With DFT (PBEsol), we obtain for Sn2Ni2ScLa (#164) a volume of 20.3 Å^3/atom.
Calculations on the (100) surface plane of ZnBeS2 (#33) (15.5 Å slab) with HISS yield a theoretical direct band gap of 4.856 eV.
Calculations on the point defect Cd_Ag (site 3 of 3) in Ag5Zr (#123) (1 out of 20) with r2SCAN+rVV10 yield a ΔE_sub of -0.21 eV.
Calculations on the point defect Ga_Pt in L12 InPt3 (#221) (1 out of 24) with r2SCAN+SOC yield a N(E) within ~0.4 eV of EF of 0.518 states/eV per atom.
With HSE06 hybrid DFT, we obtain for a (11-20) thin film of LuFrS2 (thickness t ≈ 8 Å (ordered-cell indices), K substitution at the outermost Fr sites) an EA of 1.94 eV.
With optPBE-vdW, we obtain for Ni6PtPdMn4 (#12) (remark: doubtful: it includes the strain energy of another functional's geometry) an E_f of -0.11 eV/atom.
With PET-OMat-S (machine-learned potential), we obtain for Ru2Si (#62) a volume of 13.2 Å^3/atom.
Calculations on the point defect Sb_Te (site 2 of 3) in Pb6SSe2Te3 (#1) (1 out of 6) with mBEEF yield a theoretical largest gap near EF of 0.445 eV and a theoretical gap between the highest occupied and lowest unoccupied levels of 0.000 eV.
Calculations on Bi4Mg2CaBa (#74) with SevenNet-0 (machine-learned potential) yield a volume of 33.4 Å^3/atom.
Calculations on the (101) surface plane of RhTi5Sb2 (#140) (9.2 Å slab) with HSE06 hybrid DFT yield a theoretical band gap Eg of 0.00 eV.
Calculations on the (001) surface plane of NiPt2Y3 (#11) (10.5 Å slab) with r2SCAN+rVV10 (remark: doubtful: it includes the strain energy of another functional's geometry) yield a γ_surf of 1.60 J/m^2.
Calculations on the neutral point defect v_Sr in Ag2Ca4Sr (#11) (28-atom cell, μi = μi(pure element)) with r2SCAN meta-GGA yield an E_form of 1.34 eV.
With r2SCAN+D3(BJ)-ATM, we obtain for a 2D slab of RhTeBr (#12) (N = 2 layers) an energy of cleavage of 0.27 J/m^2.
Calculations on the point defect Ag_Mo (next to 4 Nb and 4 W) in Mo4W2Nb3 (#164) (1 out of 16) with PET-OMAD-S (machine-learned potential) yield a ΔE_sub of 1.93 eV.
Calculations on the neutral point defect In_Hf (14-fold site) in In2PtHf6 (#189) (27-atom cell, μi = μi(pure element)) with r2SCAN+D3(BJ) yield an E_form of 0.19 eV.
With HSE06 hybrid DFT, we obtain for the (110) surface of TiIrCoSi (F-43m) (10.4 Å film) (remark: not the ground state) a maximum atom-resolved spin moment of 1.768 Bohr magnetons.
Calculations on the (11-20) surface plane of CsIBr2 (#166) (9.6 Å slab) with HSE06 hybrid DFT yield a valence band maximum below the vacuum level of 6.56 eV.
With SG4, we obtain for a sheet of BiSbSe3 (Pmn21) (2 layers) a theoretical band gap Eg of 0.72 eV.
With r2SCAN meta-GGA, we obtain for the (100) surface of FrCuF3 (I4/mcm) (13.3 Å film) a mean nearest-neighbour (NN) spacing of 2.100 Å, a film thickness t from the outermost nuclear positions of 12.15 Å and a shortest interatomic distance of 1.813 Å.
Calculations on the neutral point defect v_Se (6-fold site) in Sc3Y3MgSe8 (#166) (30-atom cell, μi = μi(pure element)) with HSE06 hybrid DFT (remark: doubtful: it includes the strain energy of another functional's geometry) yield an E_form of 4.11 eV.
Calculations on the (100) surface plane of Zn2AgBO4 (#121) (9.5 Å slab) with r2SCAN meta-GGA yield a γ_surf of 1.51 J/m^2.
Calculations on the (11-20) surface plane of Hf2CSn (#160) (6.6 Å slab) with HSEsol yield a work function Φ of 3.66 eV.
Calculations on the (010) surface of Ba3Cu2O5 (Immm) (4.0 Å film) with PBEsol+DMFT yield a largest long-lived d-shell local moment in the paramagnetic state of 0.793 Bohr magnetons and a maximum instantaneous local moment of a d shell of 0.924 Bohr magnetons.
Calculations on the neutral point defect v_Pd in a sheet of Pd2Se3 (20-atom host supercell) with HSE06 hybrid DFT yield a theoretical largest gap near EF of 0.678 eV and a theoretical gap between the highest occupied and lowest unoccupied levels of 0.000 eV.
Calculations on the (11-20) surface plane of Zn4HgSeTe4 (#160) (6.4 Å slab) with r2SCAN meta-GGA yield an EA of 3.63 eV.
With HSE06 hybrid DFT, we obtain for the (001) surface plane of GaHg2CsTe4 (#23) (4.7 Å slab) a mean nearest-neighbour (NN) spacing of 2.817 Å, a film thickness t from the outermost nuclear positions of 3.274 Å and a shortest interatomic distance of 2.650 Å.
With HSE06 hybrid DFT, we obtain for MgTiRh4Zn2 (P4/mmm) a N(E) within ~0.4 eV of EF of 0.298 states/eV per atom.
With r2SCAN meta-GGA, we obtain for the point defect Si_Ga (next to 4 Sb) in Ga2In2PSb3 (#38) (1 out of 8) a ΔE_sub of 1.07 eV.
With optB88-vdW, we obtain for the (11-20) surface plane of WTaCN (#187) (4.4 Å slab) a theoretical band gap Eg of 0.00 eV.
With r2SCAN meta-GGA, we obtain for the (010) surface plane of Mo4Nb (#69) (4.5 Å slab) a γ_surf of 2.77 J/m^2.
With SevenNet-l3i5 (machine-learned potential), we obtain for the point defect Cs_K in Ta2NaKO6 (#225) (1 out of 4) a ΔE_sub of 1.57 eV.
With DFT (PBEsol), we obtain for the point defect Rh_Ir in IrCr (#187) (1 out of 18) a N(E) within ~0.4 eV of EF of 0.930 states/eV per atom.